First-principles data

r²SCAN+rVV10 predicts that the reaction O-H* + AlHMe2 → O-AlHMe* + CH4 (AlHMe2 = hydridodimethylaluminium) on methylated a-SiO2 representing SiOCH, with surface densities of 2.8 nm⁻² for Si-CH3 and 1.4 nm⁻² for OH (1.45 nm² supercell) (remark: one patch of a glass that a learned potential made; the slab may have a lower form) has a length of the new Al-O bond in the product of 1.70 Å.